Zn3(AsO4)2·8H2O (C2/m): calculated and measured properties

### Density
| source | value | notes |
|---|---|---|
| r2SCAN+rVV10 | 3.39 g/cm³ | calculated |
| measured | 3.31 g/cm³ | köttigite |
| measured | 3.309 g/cm³ | köttigite, single crystal, 288 K, synthetic crystals |